| crystal | space group | case | functional | remark | result |
|---|---|---|---|---|---|
| orthorhombic In$_3$GaP$_4$ | Amm2, No. 38 | neutral P antisite on the Ga site (PGa), 32-atom host supercell, chemical potentials taken from the elemental phases | r²SCAN | - | formation enthalpy 2.8 eV |
| monoclinic MoSTe | Cm, No. 8 | 2D sheet, thickness of 2 layers | PBE+D3(BJ) | - | IP 4.9 eV |
| WGeSi | - | (110) slab, thickness ~12 Å, C replacing the outermost Ge atoms | PBE | - | work function 4.4 eV |
| Bi2SSeTe | No. 160 | - | r²SCAN+D3(BJ)+SOC | doubtful: it includes the strain energy of another functional's geometry | formation energy from the elements -0.2 eV/atom |
| monoclinic MgZnSi$_2$N$_4$ | P2$_1$, No. 4 | neutral Mg antisite on the Zn site (MgZn), 32-atom host supercell, chemical potentials taken from the elemental phases | r²SCAN+D4 | doubtful: it includes the strain energy of another functional's geometry | formation enthalpy -1.6 eV |
| tetragonal CoCuAl$_2$ | P4/mmm, No. 123 | neutral Al vacancy defect (VAl), 32-atom host supercell, chemical potentials taken from the elemental phases | PBEsol | - | formation enthalpy 2.3 eV |
| Hf2TiVO8 | Pm | - | PBE | - | a-axis lattice constant 6.223 Å; cell length b 3.881 Å; unit cell dimension c 9.236 Å |
| tetragonal Mg$_3$ZnS$_4$ | P4/mmm, No. 123 | (1 1 0) slab, slab thickness = 10.2 Å | RPBE | doubtful: it includes the strain energy of another functional's geometry | surface energy 0.2 J/m² |
| BaSrLa2Cu2B2O10 | P4 | - | SevenNet-l3i5 (machine-learned potential) | - | transverse sound velocity v$_t$ of the polycrystalline aggregate 2.510 km/s; elastic-constant Debye temperature T$_D$ 356.1 K |
| Hf2SnSiO8 | I-4m2 | neutral Sn-on-Hf antisite (8-fold site), 24-atom cell, from the pure elements | r²SCAN | doubtful: it includes the strain energy of another functional's geometry | formation enthalpy 6.9 eV |
| TiSiN2O | Cc | (010) surface, 5.8 Å film | HSE06 | - | calculated minimum direct band gap 3.149 eV |
| TlSbPBr | R3m | (11-20) surface, 4.0 Å film | PBEsol | - | IP 4.7 eV |